Computed values

## Y5Pt3 (P63/mcm)
DFT (r2SCAN) results
magnetic moment per atom: 0.00 μ_B/atom